First-principles data

Ni5Al3 (Cmmm), N-vacancy pair (N_i–V_Ni), vacant Ni 4e position, a axis shorter than b
functional: r2SCAN
remark: not checked against measurements
formation energy relative to the most stable N site in the extreme Ni-rich limit, where a native defect has zero formation energy: 0.51 eV
formation energy relative to the most stable N site in the extreme Al-rich limit, where a native defect has zero formation energy: 0.18 eV
formation energy relative to the most stable N site, at the midpoint of the chemical potential range: 0.34 eV

Al2Ti (Cmmm), N-vacancy pair (N_i–V_Al), vacancy on the 2d Al site, in a hole beside the vacant site, with the a axis shorter than b
functional: r2SCAN
remark: not checked against measurements
formation energy relative to the most stable N site in the extreme Al-rich limit, where a native defect has zero formation energy: 1.88 eV
formation energy relative to the most stable N site in the extreme Ti-rich limit, where a native defect has zero formation energy: 1.11 eV
formation energy relative to the most stable N site, at the midpoint of the chemical potential range: 1.49 eV

Al3Ti (I4/mmm), N-vacancy pair (N_i–V_Al), Al(4d) vacancy, DO22 structure
functional: r2SCAN
remark: not checked against measurements
formation energy relative to the most stable N site in the extreme Al-rich limit, where a native defect has zero formation energy: 1.97 eV
formation energy relative to the most stable N site in the extreme Ti-rich limit, where a native defect has zero formation energy: 1.31 eV
formation energy relative to the most stable N site, at the midpoint of the chemical potential range: 1.64 eV

ZrSi2 (Cmcm), N interstitial
functional: RPBE
remark: not checked against measurements
formation energy relative to the most stable N site in the extreme Zr-rich limit, where a native defect has zero formation energy: 0.76 eV
formation energy relative to the most stable N site in the extreme Si-rich limit, where a native defect has zero formation energy: 1.27 eV
formation energy relative to the most stable N site, at the midpoint of the chemical potential range: 0.02 eV

HfSi2 (Cmcm), N-vacancy pair (N_i–V_Hf)
functional: RPBE
remark: not checked against measurements
formation energy relative to the most stable N site in the extreme Hf-rich limit, where a native defect has zero formation energy: 1.29 eV
formation energy relative to the most stable N site in the extreme Si-rich limit, where a native defect has zero formation energy: 0.00 eV
formation energy relative to the most stable N site, at the midpoint of the chemical potential range: 0.01 eV